When GaSb₂Zr₆ [P6̄2m] is calculated with PET-MAD-S 1.6 (machine-learned potential), the elastic constant C44 is 57.38 GPa, the highest zone-centre vibration of the computed cell is 253.1 cm⁻¹, the Poisson's ratio (Hill average) is 0.303, the longitudinal speed of sound in a polycrystal is 4.841 km/s, the transverse speed of sound in a polycrystal is 2.573 km/s and the elastic Debye temperature is 304.5 K.
We ran MACE-MPA-0 (machine-learned potential) on Zr5TaZn4 [P4/mmm] and found that its elastic constant C44 is 71.52 GPa and its Poisson's ratio (Hill average) is 0.334.
When CuGaMn [P6̄2m] is calculated with PET-OMat-S (machine-learned potential), the elastic constant C44 is 56.40 GPa, the Poisson's ratio (Hill average) is 0.260, the longitudinal speed of sound in a polycrystal is 4.766 km/s, the transverse speed of sound in a polycrystal is 2.715 km/s and the elastic Debye temperature is 377.5 K.
We ran MACE-MPA-0 (machine-learned potential) on NbSnZr [I4/mmm] and found that its elastic constant C44 is 55.20 GPa and its Poisson's ratio (Hill average) is 0.331.